DFT results

r2SCAN gives V2CuS4 (space group Imm2) (under 10 GPa) (remark: without LO-TO splitting) a highest Γ-point phonon frequency of 483 cm⁻¹.
MACE-MPA-0 (machine-learned potential) predicts that ReFe2Ni (space group P4/mmm) (under 2.5 GPa) (remark: doubtful: it relaxed to a cell whose proportions differ from the given one's by over 8%; without LO-TO splitting) has a highest Γ-point phonon frequency of 246 cm⁻¹.
r2SCAN gives ordered BaTe0.75S0.25 (space group Pm-3m) (remark: without LO-TO splitting) a highest Γ-point phonon frequency of 116 cm⁻¹.
HSE06 predicts that WRu3 (space group Cmmm) (constrained to the WMo3 lattice) (remark: without LO-TO splitting) has a highest Γ-point phonon frequency of 156 cm⁻¹.
MEAM (force field) predicts that B2 NiMn (remark: without LO-TO splitting) has a highest Γ-point phonon frequency of 311 cm⁻¹.
HSE06 predicts that Ag4H3F (space group I4/mmm) (remark: without LO-TO splitting) has a highest Γ-point phonon frequency of 1723 cm⁻¹.
PET-OMat-S (machine-learned potential) predicts that Ca2LuS3 (space group P-3m1) (remark: without LO-TO splitting) has a highest Γ-point phonon frequency of 294 cm⁻¹.
PET-MAD-S 1.6 (machine-learned potential) predicts that InGa4P2Sb3 (space group R3m) (constrained to the InGa4P2As3 lattice) (remark: without LO-TO splitting) has a highest Γ-point phonon frequency of 421 cm⁻¹.
r2SCAN predicts that ordered Pt3Si0.5Ge1.5 (space group C2/m) (ε_[100] = -0.8%, uniaxial) (remark: without LO-TO splitting) has a highest Γ-point phonon frequency of 259 cm⁻¹.
r2SCAN gives Hf10PbSi (space group C2/m) (remark: without LO-TO splitting) a highest Γ-point phonon frequency of 226 cm⁻¹.
rVV10 predicts that TaWTi2S8 (space group P3m1) (remark: without LO-TO splitting) has a highest Γ-point phonon frequency of 395 cm⁻¹.
SevenNet-0 (machine-learned potential) predicts that InZrF5 (space group Imm2) (remark: doubtful; without LO-TO splitting) has a highest Γ-point phonon frequency of 566 cm⁻¹.
MACE-MPA-0+D3(BJ) (machine-learned potential) predicts that KNaAu2S2 (space group Amm2) (remark: without LO-TO splitting) has a highest Γ-point phonon frequency of 333 cm⁻¹.
PBEsol gives Sr3Al2As3P (space group C2) (ε_[100] = -1.2%, uniaxial) (remark: without LO-TO splitting) a highest Γ-point phonon frequency of 387 cm⁻¹.
HSE06 gives LaCr2Si2C (space group P4/mmm) (remark: without LO-TO splitting) a highest Γ-point phonon frequency of 501 cm⁻¹.
r2SCAN+rVV10 gives PtTeBr2 (space group P21/m) (remark: without LO-TO splitting) a highest Γ-point phonon frequency of 221 cm⁻¹.